Compound & Theory & Remark & E$_{d}$ on the upper terrace (hop mechanism) [eV] & Energy barrier for hops parallel to the step, at its lower edge [eV] & E$_{a}$ for step descent by exchange (initial state at the upper step edge) [eV] & Ehrlich–Schwöbel barrier via atomic exchange (saddle-point energy at the step minus that on the terrace) [eV] \\
\hline
single Cr adatom at a close-packed step on the Ir(100) surface & RPBE & the same calculation in r2SCAN+rVV10 missed its lab check on barriers & 0.740 & 0.628 & 1.221 & 0.529 \\